Computed values

Q: What does rev-vdW-DF2//r2SCAN+rVV10 give for the reaction Fe(CO)5 → Fe(CO)4* + CO (neutral ligand's displacement) on α-cristobalite SiO2(101) with 4.9 single silanols per nm² (1.63 nm² cell) (remark: not checked against measurements)?
A: The ΔE‡ (from the adsorbed state) is 1.57 eV, the E_TS relative to separated reactants is 1.15 eV, the reverse activation energy from the adsorbed products is 0.33 eV and the overall energy barrier including desorption (largest rise from any state to a later one) is 1.57 eV.